1. PdCo5 (P-3m1, #164): hybrid DFT (HSE06) volume per atom 12.4 Å³ per atom
2. W5HfTa2 (Pmm2, #25): DFT-PBEsol minimum optical phonon frequency ω_min at the Γ point (imaginary modes negative) 90.48 cm⁻¹, EPC constant λ 0.863, electronic mean free path at T = 300 K 2.214 nm
3. Mg3Sr2O5 (Immm, #71), uniaxially strained by +1.6% along [001], zero transverse strain: hybrid DFT (HSE06) calculated minimum direct band gap 3.307 eV, elastic strain energy 2.352 meV per atom, uniaxial stress (tension positive) 3.570 GPa
4. AuPtScMg (F-43m, #216): DFT (LDA) formation energy -0.92 eV/atom
5. AgZnZr (P4/nmm, #129): hybrid DFT (HSE06) (remark: without LO-TO splitting) top zone-centre optical mode 201 cm⁻¹
6. TiPt5P (P4/mmm): r2SCAN+rVV10 density of states N(E) averaged over approximately EF ± 0.2 eV 0.568 states/eV per atom
7. CuIrLi4 (I422, #97): PET-OMat-S (machine-learned potential) formation energy -0.04 eV/atom
8. IrFe4 (I4/m, #87), uniaxially strained by +3% along [110], zero transverse strain: hybrid DFT (HSE06) calculated band-gap energy 0.00 eV
9. InPtZr (P-62m, #189): SOGGA (remark: without LO-TO splitting) top zone-centre optical mode 213 cm⁻¹
10. AlGa2BP4 (P3m1, #156), (10-10) in-plane biaxial strain of +3%: WC minimum optical phonon frequency ω_min at the Γ point (imaginary modes negative) 68.71 cm⁻¹
11. wurtzite AlP, (0001) in-plane biaxial strain of +0.8%: DFT (r2SCAN) elastic strain energy 1.662 meV per atom, half-trace of the in-plane stress tensor (compression negative) 1.615 GPa
12. Zn3BN3 (P4/mmm): rSCAN density of states N(E) averaged over approximately EF ± 0.2 eV 0.043 states/eV per atom